r2SCAN predicts that wurtzite AlN co-doped with Ca (8.33% of cation sites) and Ti (8.33% of cation sites) ((0001) growth plane, -3% biaxial strain, one quasi-random Al40Ca4Ti4N48 simulation cell, free of domain walls) (remark: not checked against measurements) has a piezoelectric constant e33 of 1.00 C/m², a piezoelectric constant e31 of -0.66 C/m², a piezoelectric constant e15 of -0.53 C/m² and a piezoelectric constant e31,f of a clamped film of -0.99 C/m².
PBEsol gives Y-doped polar orthorhombic (Pca2_1) HfO2 with Y on 6.25% of cation sites, compensating vacancies on 1.56% and uncompensated vacancies on 3.12% of the O sites (σ = 0, Hf30Y2O61 SQS (one configuration), monodomain, direction 1 = longest axis, direction 3 = +P defined from the fluorite structure) (remark: not checked against measurements; an electronic state is unsure) a piezoelectric constant e33 of -1.41 C/m², a piezoelectric constant e31 of -1.19 C/m², a piezoelectric constant e32 of -1.21 C/m², a piezoelectric constant e15 of -0.16 C/m² and a piezoelectric constant e24 of 0.61 C/m².